Calculated properties

At the ωB97X-D3(BJ) level, gaseous Sn(SiMe3)Cl3⁺ (doublet, cation of: trichloro(trimethylsilyl)tin) shows a Sn partial atomic charge (Hirshfeld) of 0.56 e, a Hirshfeld charge on the trimethylsilyl ligand of 0.64 e, a Hirshfeld charge per Cl atom of -0.06 e, a Hirshfeld atomic spin population of tin of 0.30, a Hirshfeld spin population on the trimethylsilyl ligand of 0.39 and a Hirshfeld ρs per Cl atom of 0.10.

According to ωB97X-D3(BJ), gaseous Sn(NMe2)⁻ (triplet, anion of: (dimethylamido)tin) has a Sn partial atomic charge (Hirshfeld) of -0.51 e, a Hirshfeld (stockholder) charge on the dimethylamido moiety of -0.49 e, a Hirshfeld atomic spin population of tin of 1.78 and a dimethylamido ligand spin population from Hirshfeld analysis of 0.22.

At the ωB97X-D3(BJ) level, gaseous SnCl2(CO) (name: carbonyldichlorotin) shows a Sn partial atomic charge (Hirshfeld) of 0.42 e, a Hirshfeld charge per Cl atom of -0.26 e and a Hirshfeld charge of the carbonyl ligand of 0.10 e.

According to ωB97X-D3(BJ), gaseous SnMe2F2 (name: difluorodimethyltin) has a Sn partial atomic charge (Hirshfeld) of 0.71 e, a charge per CH3 ligand (Hirshfeld) of -0.04 e and a Hirshfeld charge per F atom of -0.31 e.

At the ωB97X-D3(BJ) level, gaseous Sn(allyl)Cl3 (name: (allyl)trichlorotin) shows a Sn partial atomic charge (Hirshfeld) of 0.56 e, a sum of Hirshfeld atomic charges over the allyl ligand of -0.01 e and a Hirshfeld charge per Cl atom of -0.18 e.

According to ωB97X-D3(BJ), gaseous Sn(OH)2 (name: dihydroxotin) has a Sn partial atomic charge (Hirshfeld) of 0.51 e, a minimum Hirshfeld fragment charge q(OH) of one hydroxo ligand of -0.26 e and a highest Hirshfeld charge on an OH ligand of -0.25 e.

According to ωB97X-D3(BJ), gaseous SnMe(NMe2)3⁻ (doublet, anion of: tris(dimethylamido)(methyl)tin) has a Sn partial atomic charge (Hirshfeld) of 0.40 e, a total Hirshfeld charge of the methyl group of -0.23 e, a lowest Hirshfeld charge on a single dimethylamido ligand of -0.42 e, a maximum dimethylamido ligand charge (Hirshfeld) of -0.36 e, a Hirshfeld atomic spin population of tin of 0.48 and a sum of Hirshfeld atomic spin populations over the methyl ligand of 0.04.

At the ωB97X-D3(BJ) level, gaseous SnMe2(CF3)⁺ (singlet, cation of: dimethyl(trifluoromethyl)tin) shows a Sn partial atomic charge (Hirshfeld) of 0.85 e, a charge per CH3 ligand (Hirshfeld) of 0.09 e and a Hirshfeld charge on the CF₃ group of -0.03 e.

According to ωB97X-D3(BJ), gaseous SnFBr2⁻ (singlet, anion of: dibromofluorotin) has a Sn partial atomic charge (Hirshfeld) of 0.17 e, a F partial atomic charge (Hirshfeld) of -0.38 e and a Hirshfeld charge per Br atom of -0.40 e.

At the ωB97X-D3(BJ) level, gaseous SnF(dmamp)⁺ (doublet, cation of: (1-dimethylamino-2-methyl-2-propoxo)fluorotin) shows a Sn partial atomic charge (Hirshfeld) of 0.78 e, a F partial atomic charge (Hirshfeld) of -0.25 e, a Hirshfeld charge on the 1-dimethylamino-2-methyl-2-propoxo ligand of 0.47 e, a Hirshfeld atomic spin population of tin of 0.57, a Hirshfeld atomic spin population of fluorine of 0.10 and a Hirshfeld spin population on the 1-dimethylamino-2-methyl-2-propoxo ligand of 0.33.

According to ωB97X-D3(BJ), gaseous SnH3(vinyl)⁺ (doublet, rearranged, cation of: trihydrido(vinyl)tin) has a Sn partial atomic charge (Hirshfeld) of 0.64 e and a Hirshfeld atomic spin population of tin of 0.70.

At the ωB97X-D3(BJ) level, gaseous SnOCl⁻ (singlet, anion of: chlorooxotin) shows a Sn partial atomic charge (Hirshfeld) of 0.10 e, an O partial atomic charge (Hirshfeld) of -0.64 e and a Cl partial atomic charge (Hirshfeld) of -0.47 e.

According to ωB97X-D3(BJ), gaseous SnMe3(CF3)⁺ (doublet, cation of: trimethyl(trifluoromethyl)tin) has a Sn partial atomic charge (Hirshfeld) of 0.67 e, a charge per CH3 ligand (Hirshfeld) of 0.02 e, a Hirshfeld charge on the CF₃ group of 0.26 e, a Hirshfeld atomic spin population of tin of 0.13, a Hirshfeld spin density on each methyl ligand of 0.02 and a Hirshfeld spin density on the CF3 group of 0.81.

At the ωB97X-D3(BJ) level, gaseous SnCl3(NSi2H6)⁺ (doublet, cation of: trichloro(disilylamido)tin) (remark: the ion is at best metastable) shows a Sn partial atomic charge (Hirshfeld) of 0.66 e, a Hirshfeld charge per Cl atom of -0.06 e, a Hirshfeld charge on the disilylamido ligand of 0.52 e, a Hirshfeld atomic spin population of tin of 0.03, a Hirshfeld ρs per Cl atom of 0.01 and a Hirshfeld spin population on the disilylamido ligand of 0.96.